Computed values

At the PET-OMat-S+D3(BJ) (machine-learned potential) level, the (100) surface of Ti3Pt3Ge2Si (space group I-4m2) (8.4 Å film) shows a surface energy of 2.47 J/m².
At the r2SCAN+D4 level, a (11-20) slab of CuPt-ordered As2GaIn (space group R3m) (film 8.3 angstroms in thickness) (remark: doubtful: it includes the strain energy of another functional's geometry) shows a surface energy of 0.68 J/m².